Computed values

We ran SevenNet-0 (machine-learned potential) on InYSe2 [Cmme] and found that its formation energy is -1.18 eV/atom.